Computed values

According to DFT-PBEsol, Ce2AgAuGe2 (P3m1) (1 + 1 superlattice) has a formation energy of -0.61 eV per atom.
At the DFT-HSE06 level, GaAlPt2Mg2 (P-3m1) (2/2 SL) (remark: doubtful: it includes the strain energy of another functional's geometry) shows a formation energy of -0.85 eV per atom.
According to DFT-r2SCAN, HgAsP (Pmma) (1 + 1 superlattice) (remark: doubtful: it includes the strain energy of another functional's geometry) has a formation energy of 0.07 eV per atom.
According to r2SCAN+D3(BJ), ScCdMgN (P2/m) (1/1 SL) has a formation energy of -0.08 eV per atom.